CeThSi4 in I-4m2 | r²SCAN | crystal density: 6.56 g/cm3 | energy relative to the most stable decomposition products: 11 meV per atom | E_coh per atom: 5.40 eV/atom | density of states at the Fermi level: 0.84 per eV per atom
Ge2Sb2S5 in P-3m1 | r2SCAN+rVV10 | crystal density: 4.44 g/cm3 | energy relative to the most stable decomposition products: 141 meV per atom | E_coh per atom: 3.42 eV/atom | density of states at the Fermi level: 0.12 per eV per atom
LiTiCoSi in F-43m | r2SCAN+rVV10 | crystal density: 5.12 g/cm3 | energy relative to the most stable decomposition products: -12 meV per atom | E_coh per atom: 4.68 eV/atom
Ca2CuIn3 in P3m1 | r²SCAN | crystal density: 5.41 g/cm3 | energy relative to the most stable decomposition products: 86 meV per atom | E_coh per atom: 2.95 eV/atom | density of states at the Fermi level: 0.46 per eV per atom